{"compound": "ZnGeAs2 (110) [I-42d] covered by AlInP2 (112) [P-4m2] [zincblende (110)], lattice match 2", "method": "HSE06", "remark": "not checked against measurements", "valence offset (film less substrate) [eV]": -0.69, "conduction offset (film less substrate) [eV]": 0.45}
{"compound": "CuAlTe2 (110) [I-42d] covered by AlSb (110) [F-43m]", "method": "r2SCAN+rVV10 with HSE06 band edges", "valence offset (film less substrate) [eV]": 0.37}
{"compound": "BaSnF6 (11-20) [R-3] covered by GeTe (111) [Fm-3m]", "method": "r2SCAN+rVV10 with HSE06 band edges", "valence offset (film less substrate) [eV]": 6.73, "conduction offset (film less substrate) [eV]": -0.74}
{"compound": "Gd2O3 (110) [Ia-3] covered by Lu2O3 (110) [Ia-3]", "method": "r2SCAN+rVV10 with HSE06 band edges", "remark": "4f levels left out", "valence offset (film less substrate) [eV]": -0.01, "conduction offset (film less substrate) [eV]": 0.31}
{"compound": "CuGaS2 (110) [I-42d] covered by Si (110) [Fd-3m]", "method": "r2SCAN+rVV10", "remark": "not checked against measurements", "valence offset (film less substrate) [eV]": 0.49, "conduction offset (film less substrate) [eV]": -0.06}
{"compound": "BaMoO4 (101) [I41/a] covered by CaGe2O5 (10-1) [P-1]", "method": "r2SCAN+rVV10 with HSE06 band edges", "valence offset (film less substrate) [eV]": 0.51, "conduction offset (film less substrate) [eV]": -0.35}
{"compound": "SnSe (111) [Cmcm] covered by HfO2 (110) [Pca21]", "method": "r2SCAN+rVV10 with HSE06 band edges", "valence offset (film less substrate) [eV]": -3.62, "conduction offset (film less substrate) [eV]": 1.93}
{"compound": "AlInP2 (100) [P-4m2] [zincblende (110)] covered by BaNiF6 (11-20) [R-3m]", "method": "r2SCAN+rVV10 with HSE06 band edges", "valence offset (film less substrate) [eV]": -3.28, "conduction offset (film less substrate) [eV]": -1.49}
{"compound": "SrCaGe (001) [Pnma] covered by Bi2Se3O10 (100) [C2/c]", "method": "r2SCAN+rVV10 with HSE06 band edges", "valence offset (film less substrate) [eV]": -3.49}
{"compound": "P-3m1 HfS2(0001) on R-3c Ga2O3(0001)", "method": "r2SCAN+rVV10 with HSE06 band edges", "valence offset (film less substrate) [eV]": 0.32, "conduction offset (film less substrate) [eV]": -2.46}
{"compound": "Pna21 MgSiN2(100) on Pm-3m SrTiO3(110)", "method": "r2SCAN+rVV10 with HSE06 band edges", "valence offset (film less substrate) [eV]": 1.46, "conduction offset (film less substrate) [eV]": 3.71}
{"compound": "BaZnOS (011) [Cmcm] covered by CdSe (11-20) [P63mc]", "method": "r2SCAN+rVV10 with HSE06 band edges", "valence offset (film less substrate) [eV]": 0.04, "conduction offset (film less substrate) [eV]": -1.88}